- SrCaSi [P31m], neutral interstitial N, calculated in a cell of 27 atoms: DFT (r2SCAN) (remark: doubtful) net spin moment of the cell 0.493 μB, largest spin moment on one atom 0.021 μB
- (010) RbKC2 surface [Pnma], 8.6 Å thick film: DFT (PBEsol) ionization potential 3.53 eV
- LaYbS3 [Cmcm], Sr incorporated on the La sublattice, 1 in every 6 substituted: hybrid DFT (HSE06) (remark: doubtful: it includes the strain energy of another functional's geometry) substitution energy 2.87 eV
- CoCu5Sn6 [R-3]: DFT (r2SCAN) density of states within about 0.4 eV of the Fermi level 0.429 states/eV per atom
- Nb5Te4 [I4/m], Na incorporated on the Nb sublattice (12-fold site), 1 in every 15 substituted: HSEsol density of states within about 0.4 eV of the Fermi level 0.494 states/eV per atom
- half-Heusler TiPtGe, Na incorporated on the Pt sublattice, 1 in every 8 substituted: DFT-LDA (remark: doubtful: it includes the strain energy of another functional's geometry) substitution energy 6.34 eV
- (11-20) Cd4ZnS4Te surface [R3m], 6.2 Å thick film: hybrid DFT (HSE06) theoretical band gap 2.49 eV
- Mg6S5Se [C2/m], (010) surface, 5.5 Å film: hybrid DFT (HSE06) surface energy 1.16 J/m²